Calculated properties

Crystal	Symmetry	Functional	Electronic density of states near the Fermi level (within about 0.2 eV) [states/eV per atom]
Ni3Ti	P63/mmc	r²SCAN	0.303
CMg2NZr4	P-3m1	SCAN	0.624